When polar orthorhombic (Pca21) Hf₀.₅Zr₀.₅O₂ with Sr on 3.12% of the cation sites and compensating vacancies on 1.56% of the O sites ((111) film, +3% biaxial strain, Zr₁₆Hf₁₅SrO₆₃ SQS cell, single domain, axis 1 = long axis, axis 3 ∥ P (fluorite reference)) is calculated with r2SCAN+rVV10 (remark: not checked against measurements), the e31 is -2.67 C m⁻², the e32 is -2.33 C m⁻², the e15 is -0.43 C m⁻² and the e24 is 0.75 C m⁻².

We ran PBE0-D3(BJ)//ωB97X-D3(BJ) on the gas-phase dissociative ionization e⁻ + MnCp(NH2) → MnCp⁺ + NH2 + 2 e⁻ (remark: not checked against measurements) and found that its thermodynamic threshold (T = 0 K) is 9.89 eV.

When the bond scission of adsorbed CH₃C that gives CH₂C* and H* on ruthenium (101̄5) is calculated with optB88-vdW//rev-vdW-DF2 (remark: not checked against measurements), the energy change of the surface reaction, each species adsorbed on its own is -0.39 eV.

When a Ti-on-Ga substitution (Ti_{Ga}) in monoclinic Ga₂O₃ (ground-state structure at each charge state q) is calculated with r2SCAN (remark: not checked against measurements), the trace of the relaxation volume tensor for q = +1, E_F at the VBM is 1.2 Å³, the relaxation volume for q = +1, E_F at the CBM is 8.4 Å³, the strain derivative of the defect formation energy, dE_f/dε, for biaxial tension in the (001) plane, q = +1, E_F at the VBM is -9 meV/% and the formation energy strain slope, uniaxial tension ∥ [100], q = +1, E_F − E_VBM = 0 is 5 meV/%.

We ran DD-PBE0 on HSE06 geometries on As on Al's site in wurtzite AlN [P63mc] (charge -3, spin 1/2, about C1 symmetry, nucleus: Al with 4 N at 1.81 to 1.90 Å, 3.22 Å from the atom with the most spin) (remark: this charge is never the stable one; the isotropic part lacks core polarization) and found that its isotropic ²⁷Al HFCC is 30.8 MHz and its ²⁷Al anisotropic hyperfine constant b (A∥ = a + 2b) is 1.84 MHz.

When gaseous SiHClBrI (name: bromochloroiodosilane) is calculated with B2GP-PLYP-D3(BJ)//ωB97X-D3(BJ) (remark: not checked against measurements), the adiabatic electron affinity (AEA) is 1.05 eV and the vertical detachment energy (VDE) of the anion is 2.60 eV.

We ran scalar-relativistic CCSD(T) on a single gas-phase pair of neutral Se and Sr atoms (lowest-energy electronic solution found, classical scattering integral over the repulsive part of the pair potential, energy as E_CM) (remark: not checked against measurements; less sure, as one determinant describes the pair poorly) and found that its σ_MT(E = 100 eV) is 4.78 Å², its σ_MT(E = 300 eV) is 2.86 Å², its σ_MT(E = 1000 eV) is 1.49 Å² and its σ_MT(E = 3000 eV) is 0.785 Å².

When polar orthorhombic (Pca21) HfO₂ with Sr on 3.12% of the cation sites and compensating vacancies on 1.56% of the O sites (zero stress, single Hf₃₁SrO₆₃ SQS, homogeneous polarization switching via the tetragonal phase) is calculated with HSE06 on r2SCAN+rVV10 geometries, the theoretical VBM–CBM gap (at the transition state) is 5.53 eV.